DFT results

Formula  Space group  Case  Method  Remark  Result
YNi2Ga5  Immm  -  r2SCAN meta-GGA  -  r2SCAN resistivity of a square wire of width 8 nm at 300 K 30.8 μΩ-cm
tetragonal Sc-Zr-Co compound Sc5ZrCo4  P4/mmm, no. 123  -  r2SCAN meta-GGA  -  mean atomic volume 17.9 Å³ per atom
monoclinic La2O(CN2)2  C2/c, no. 15  -  HSE06 hybrid DFT  -  net magnetization 0.00 μB/atom
Sc5SiSe5  C2/m  -  anisotropic Eliashberg theory in r2SCAN  -  r2SCAN superconducting critical temperature from the anisotropic Eliashberg equations 0.0 K
rhombohedral Al3O3N  R-3m, no. 166  (01-12) surface  r2SCAN meta-GGA  -  specific surface energy 1.90 J/m^2
orthorhombic Mg3Zr2O7 (magnesium zirconium oxide)  Cmcm, no. 63  (001) surface  r2SCAN meta-GGA  may be polar  specific surface energy 3.09 J/m^2
tetragonal PrZnSbO  P4/nmm, no. 129  (103) surface  r2SCAN+rVV10  may be polar  specific surface energy 0.92 J/m^2
rhombohedral Bi16Se3 (bismuth selenide)  R-3m, no. 166  -  r2SCAN+rVV10, with independent particles  -  extinction coefficient k of the film at 248 nm 2.02; index of refraction of the film at 248 nm 0.92